Calculated properties

Crystal & Space group & Functional & Formation energy [eV per atom] \\
\hline
Ca$_2$HfO$_4$ & Pbam & r²SCAN & -3.5 \\
AcOI & P4/nmm & r2SCAN+rVV10 & -3.1 \\
RbOCN & Ima2 & r²SCAN & -1.1 \\
Cs3Zr2Cl9 & R-3m & r2SCAN+rVV10 & -2.3 \\
K$_2$HgTe$_2$ & Ibam & r²SCAN & -0.9 \\
Li2CaGeO4 & I-42m & HSEsol & -2.4 \\
IrSb$_2$ & P2$_1$/c & r²SCAN & -0.4 \\
La$_2$CTe & R$\bar{3}$m & r²SCAN & -1.0 \\
LiIn$_2$SbO$_6$ & Pmn2$_1$ & r²SCAN & -1.9 \\
MnPtF$_6$ & C2/m & r²SCAN & -2.0 \\
Eu$_3$SnI$_8$ & Pm & r2SCAN+rVV10 & -1.5 \\
HfNiBe & P4/nmm & r²SCAN & -0.4 \\
half-Heusler ScPdBi & F-43m & GGA-PBE & -0.8 \\
Ca4Ni3C5 & C2/m & r²SCAN & -0.3 \\
NaMn$_2$O$_3$(OH) & P$\bar{1}$ & r2SCAN+U+rVV10 & -1.9 \\
VO$_2$(OH) & Pnma & r2SCAN+rVV10 & -2.1 \\
RbCoO$_2$ & P4$_2$/m & r2SCAN+U & -1.3 \\
Li$_4$La$_3$Sn$_4$ & Immm & r²SCAN & -0.8 \\
B3 BeTe & - & r²SCAN & -0.5 \\
OsO3 & P6/mmm & r²SCAN & -1.0 \\
SrBeNCl & Cmce & r²SCAN & -1.8 \\
LaOs$_2$B$_2$ & Fddd & r²SCAN & -0.5 \\
RbNiBi$_3$ & P6$_3$/mmc & r2SCAN+rVV10 & -0.1 \\
MgCdFeO$_4$ & C2/c & r2SCAN+U & -1.8 \\